DFT results

At the HSE06 hybrid DFT level, YPt5Al2 [I4/mmm] shows an electronic DOS in a window of about ±0.2 eV centered on the Fermi energy of 0.166 states/eV per atom.
At the HSE06 hybrid DFT level, a (110) slab of Ta3Pt4 [I4/mmm, no. 139] (film thickness 9.5 Å) shows an electronic DOS in a window of about ±0.2 eV centered on the Fermi energy of 0.408 states/eV per atom.
According to HSE12s, a (100) slab of Ta2NbW5 [I4/mmm, no. 139] (film thickness 11.3 Å) (remark: doubtful) has an electronic DOS in a window of about ±0.2 eV centered on the Fermi energy of 0.522 states/eV per atom.
At the r2SCAN+SOC level, Ti3Nb2C4 [C2/m, no. 12] shows an electronic DOS in a window of about ±0.2 eV centered on the Fermi energy of 0.332 states/eV per atom.
According to DFT-LDA, a (010) slab of Ca2Ir2InSn3 [Cm, no. 8] (film thickness 10.8 Å) has an electronic DOS in a window of about ±0.2 eV centered on the Fermi energy of 0.592 states/eV per atom.
According to DFT (PBEsol), a (10-10) slab of YNiIn [P-62m, no. 189] (film thickness 6.4 Å) (remark: doubtful) has an electronic DOS in a window of about ±0.2 eV centered on the Fermi energy of 1.095 states/eV per atom.
At the HSE06 hybrid DFT level, the (010) surface of Sr4Cu2Al3 [C2/m] (6.0 Å film) shows an electronic DOS in a window of about ±0.2 eV centered on the Fermi energy of 0.571 states/eV per atom.
At the r2SCAN+D3(BJ)-ATM level, Rh3Al4 [R-3m, no. 166] shows an electronic DOS in a window of about ±0.2 eV centered on the Fermi energy of 0.449 states/eV per atom.
According to DFT (PBEsol), a (010) film of MgPd3P (roughly 8 angstroms thick, using the ordered phase's crystallographic axes, outermost magnesium atoms replaced by zinc) has an electronic DOS in a window of about ±0.2 eV centered on the Fermi energy of 0.523 states/eV per atom.
At the r2SCAN meta-GGA level, a (110) slab of HfCu4Zn4 [I4/mmm, no. 139] (film thickness 11.9 Å) shows an electronic DOS in a window of about ±0.2 eV centered on the Fermi energy of 0.430 states/eV per atom.
At the DFT (PBEsol) level, a (110) slab of Ti4TaFe5 [P4/mmm, no. 123] (film thickness 4.2 Å) shows an electronic DOS in a window of about ±0.2 eV centered on the Fermi energy of 1.167 states/eV per atom, a spin polarization near the Fermi level of -25.56 % and a maximum site-projected spin moment of 1.635 Bohr magnetons.
According to HSE06 hybrid DFT, a (100) film of In8Se (approx. thickness 11 Å, Al instead of the outermost In) (remark: doubtful) has an electronic DOS in a window of about ±0.2 eV centered on the Fermi energy of 0.325 states/eV per atom.